Computed values

Ca(HF2)2 (space group Fddd) was studied in r²SCAN, where its electron effective mass equals 0.59 electron masses.
triclinic C23H28NO3P (space group P1, No. 1) was studied in r2SCAN+rVV10, where its electron effective mass equals 9.30 electron masses.
Within r2SCAN+U+rVV10, TlMoHBr6 (space group C2) is found to have an electron effective mass of 20.00 electron masses.
Within r²SCAN, beta-quartz beryllium fluoride is found to have an electron effective mass of 0.68 electron masses.
Tl5LaCl8 (space group I-4) was studied in r2SCAN+rVV10, where its electron effective mass equals 1.70 electron masses.
orthorhombic CrGaMg2N4 (space group Pmn2_1, No. 31) was studied in r²SCAN, where its electron effective mass equals 3.00 electron masses.
Within r2SCAN+rVV10, lizardite-1T (H4Mg3O9Si2) is found to have an electron effective mass of 0.52 electron masses.
monoclinic CdHgI4In2 (space group C2/m, No. 12) was studied in r2SCAN+rVV10, where its electron effective mass equals 0.55 electron masses.
Within r2SCAN+rVV10, orthorhombic C6H12Cl2GeSe2 (space group Cmc2_1, No. 36) is found to have an electron effective mass of 1.40 electron masses.
Within r2SCAN+rVV10, Ba2AlSbTe5 (space group Pnma) is found to have an electron effective mass of 0.51 electron masses.
Within r²SCAN, rhombohedral As4Hg9O16 (space group R3c, No. 161) is found to have an electron effective mass of 1.10 electron masses.
Within r²SCAN, monoclinic ErHoN4Y2 (space group P2/m, No. 10) is found to have an electron effective mass of 0.21 electron masses.
Within r2SCAN+U, triclinic MgMn4O22Si8 (space group P1, No. 1) is found to have an electron effective mass of 16.00 electron masses.
Within r²SCAN, monoclinic N4PmSmY2 (space group P2/m, No. 10) is found to have an electron effective mass of 0.18 electron masses.
Ba2BiAlTe5 (space group Cmc21) was studied in r2SCAN+rVV10, where its electron effective mass equals 0.34 electron masses.
Within r2SCAN+rVV10, monoclinic Br6PtSr (space group C2/c, No. 15) is found to have an electron effective mass of 1.50 electron masses.